intergranular diffusion of tantalum along the Σ3(112)[1-10] symmetrical tilt boundary of bcc molybdenum / PBEsol (remark: the same calculation in r2SCAN missed its lab check) / diffusion barrier of the Ta_MoV_Mo pair along [1-10]: 1.39 eV / diffusion barrier of the Ta_MoV_Mo pair along [11-1]: 1.25 eV